Simulation summary

With r²SCAN, we obtain for orthorhombic MgPd₆Ag₅ in Cmmm a product of resistivity and electron mean free path along the least favourable axis of 15.1 ×10⁻¹⁶ Ω m².

With r2SCAN+rVV10, we obtain for monoclinic C₁₀H₈Cl₂N₂S₂Sn in C2/c an elastic tensor component C44 of 8.3 GPa, an elastic tensor component C55 of 8.1 GPa, an elastic tensor component C66 of 7.2 GPa, an elastic tensor component C15 of 2.2 GPa, an elastic tensor component C25 of -3.4 GPa and an elastic tensor component C35 of 2.3 GPa.

With r²SCAN, we obtain for tetragonal Ca₂Ir₄GaSi₃ in P4̄m2 a colour parameter L* of 78, a CIELAB red-green coordinate a* of 2, a b* of 2 and a CIELAB chroma of 3.

With r2SCAN shifted to the HSE06 gap, we obtain for hexagonal Ba₃Ti₃O₆(BO₃)₂ in P6̄2m an ordinary index no at 589 nm (E ⊥ c) of 2.06 and a refractive index nc at 589 nm of 2.21.

Calculations on CsAgBaBr4 in P21/m with r2SCAN+rVV10 yield a mean atoms-in-molecules (AIM) basin volume for Cs of 39.5 Å3, a mean atoms-in-molecules (AIM) basin volume for Ag of 22.7 Å3, a mean atoms-in-molecules (AIM) basin volume for Ba of 27.8 Å3 and a mean atoms-in-molecules (AIM) basin volume for Br of 39.7 Å3.

Calculations on lapieite (CuNiSbS₃) with r2SCAN + spin-orbit coupling yield a magnitude of the valence-band spin splitting of 23 meV and a conduction band spin-splitting energy of 12 meV.

Calculations on C18H10Cl4N2 in P-1 with HSE yield a calculated band gap of 3.68 eV.

Calculations on AcNiF6 in C2/m with r2SCAN+U yield a mean atoms-in-molecules (AIM) basin volume for Ni of 7.0 Å3, a mean atoms-in-molecules (AIM) basin volume for Ac of 20.0 Å3 and a mean atoms-in-molecules (AIM) basin volume for F of 12.3 Å3.